DFT results

DFT (r2SCAN) predicts that Zn5Fe3 [Cmmm] has a ρλ along the worst axis of 14.5 ×10⁻¹⁶ Ω m² and a transport spin polarization P_t of 75 %.

DFT (r2SCAN) predicts that Au3Er [Pmmn] has an intensity reflection coefficient at 450 nm of 48 %, an intensity reflection coefficient at 550 nm of 61 %, an intensity reflection coefficient at 633 nm of 65 % and an intensity reflection coefficient at 650 nm of 65 %.

DFT (r2SCAN) predicts that Ga5CoYb [P4/mmm] has a d_NN(Co–Ga) of 2.44 Å, a Ga–Ga nearest-neighbor distance of 2.57 Å and a d_NN(Yb–Ga) of 2.93 Å.

DFT (r2SCAN) predicts that Ca2GaIrO6 [P21/c] has a calcium electric field gradient (V_zz) of -2.36 ×10²¹ V/m², an asymmetry parameter of the electric field gradient at Ca of 0.15, a magnitude of e²qQ/h at the Ca site of 2.33 MHz, a maximum calcium nuclear quadrupole resonance (NQR) frequency of 0.498 MHz, a gallium electric field gradient (V_zz) of 4.23 ×10²¹ V/m² and an asymmetry parameter of the electric field gradient at Ga of 0.25.

DFT (r2SCAN) gives La4CoZn3 [P4/mmm] a dip position in the reflection spectrum of 620 nm and a reflectance at the dip of 55 %.

DFT (r2SCAN) gives YMnSi [P4/nmm] an Y 4d projected DOS at the Fermi level (states/eV per Y atom) of 0.45, a Mn 3d projected DOS at the Fermi level (states/eV per Mn atom) of 0.48 and a Si 3p projected DOS at the Fermi level (states/eV per Si atom) of 0.095.

DFT (r2SCAN) predicts that Ga3RuY3 [C2/m] has a plasma frequency ω_p of 2.24 eV, a r.m.s. Fermi speed of 2.48 ×10⁵ m/s, a resistivity–mean free path product (ρλ) of 27.3 ×10⁻¹⁶ Ω m², a minimum plasma frequency of 1.46 eV, a Drude plasma energy (maximum over directions) of 3.10 eV and a ρλ product along the best axis of 15.1 ×10⁻¹⁶ Ω m².

DFT (r2SCAN) gives ZnNi3 [I4/mmm] a cell volume per atom of 11.0 Å³ per atom.

DFT (r2SCAN) predicts that CeOBr2 [P63/mmc] has a r²SCAN energy gap without spin-orbit interaction of 1.06 eV.

r2SCAN+rVV10 gives fibrous red P an elastic stiffness constant C44 of 8.0 GPa, an elastic stiffness constant C55 of 8.2 GPa, an elastic stiffness constant C66 of 31.6 GPa, an elastic stiffness constant C14 of 3.8 GPa, an elastic stiffness constant C15 of 2.1 GPa and an elastic stiffness constant C16 of 13.5 GPa.

r2SCAN+U+rVV10 gives MnPb3Br6Cl2 [C2/m] an E_above_hull of 69 meV atom⁻¹, a density of 5.22 g/cm3 and a formation energy per atom including spin-orbit coupling of -1.057 eV per atom.

r2SCAN+U gives Np3AcCs2O12 [C2/m] an average Bader charge of Cs of 0.90 e, an average Bader charge of Ac of 2.36 e, an average Bader charge of Np of 2.88 e and an average Bader charge of O of -1.07 e.